compound; symmetry; case; functional; remark; electron affinity [eV]
Pt3S2Se4; -; sheet; HSE06; -; 4.22
Sc₂CrF₈ (110) surface; C2/m, No. 12; 10.2 Å film; HISS; -; 2.99
ordered CdS₀.₆Se₀.₄ (100) surface; Immm, No. 71; 3.9 Å film; PBEsol; -; 4.00
HfTe₄ (110) surface; P4/mcc, No. 124; 9.2 Å film; WC; -; 4.58
ordered CdS₀.₅Se₀.₅ (110) surface; I4₁/amd, No. 141; 7.8 Å film; r2SCAN+SOC; -; 4.75
niobium(III) nitride (110) surface; I4₁md, No. 109; 7.1 Å film; PBEsol; -; 2.74
ordered MoS₀.₅SeTe₀.₅; -; 2D form; TASK; doubtful; 3.95
ZrSe₂I₂; C2/m, No. 12; 2D form, 2 layers; rVV10; -; 4.66
bismuth oxyselenide (100) surface; C2/c, No. 15; 4.1 Å film; r2SCAN+D4; -; 2.60
SnZnSSe; P3m1, No. 156; 2D form, 3 layers; rVV10; doubtful; 4.28
half-Heusler LiGaSi (110) surface; -; 22.6 Å film; HSE06; -; 4.12
BeZnS₂ (010) surface; Cm, No. 8; 5.4 Å film; HISS; -; 3.40
Pb₃Sn₂STe₄ (112̄0) surface; R3m, No. 160; 8.9 Å film; r2SCAN; -; 3.65
magnesium hafnate (101̄1) surface; R3̄, No. 148; 8.7 Å film; PBEsol; -; 2.73
BaTeI (010) surface; Immm, No. 71; 9.7 Å film; HSE06; -; 3.18
Al₆AsSb₅ (100) surface; C2, No. 5; 12.9 Å film; mBEEF; -; 4.29